Calculated properties

Q: What does PBE+D3(BJ) give for SbVTe4 (space group P-6m2)?
A: The volume is 26.7 Å³ per atom.

Task: estimate the optB88-vdW result for TiMoN2 (space group R-3m).
Answer: density of states within about 0.2 eV of the Fermi level 0.562 states/eV per atom and mean Fermi velocity 5.164 10⁵ m/s

Q: What does LAK give for La2MoN2O2 (space group P-6m2)?
A: The net moment is 0.19 μB per atom.

Task: estimate the HSE06@PBE result for TaSbO5 (space group Cmcm).
Answer: computed smallest direct gap 2.644 eV

Task: estimate the SevenNet-0 (machine-learned potential) result for ordered LiTa0.5Nb0.5Se3 (space group R3).
Answer: energy of formation -0.77 eV per atom

Task: estimate the rigid-ion Morse (force field) result for MgZnSiO4 (space group I212121) (+1% uniaxial strain along [010]).
Answer: energy relative to the unstrained cell 0.185 meV/atom and uniaxial stress, positive in tension 0.513 GPa

Q: What does revPBE give for LaCu4Ni (space group Cmmm) (-2% biaxial strain in the (001) plane)?
A: The density of states within about 0.2 eV of the Fermi level is 0.534 states/eV per atom.

Q: What does GFN1-xTB (tight binding) give for W7Mo (space group P-4m2) (+3% uniaxial strain along [110])?
A: The volume is 17.9 Å³ per atom.

Task: estimate the LDA result for TiBiFe2O6 (space group R3) (at 6 GPa) (remark: not the ground state).
Answer: density of states within about 0.2 eV of the Fermi level 0.846 states/eV per atom, spin polarisation near the Fermi level -50.18 % and largest spin moment on one atom 3.528 μB

Task: estimate the HSE06 result for ordered ZrBr1.5Cl2.5 (space group P1) ((001) in-plane biaxial strain of +2%).
Answer: computed band gap 4.24 eV

Task: estimate the PBEsol result for Al4SbAs3 (space group P3m1) (remark: doubtful).
Answer: volume 24.4 Å³ per atom

Task: estimate the PBE result for ordered Hf0.5Ti0.5O2 (space group I-4m2) (+2.25% [110]/[001] shear strain).
Answer: longest distance from O to its first shell of neighbours 2.150 Å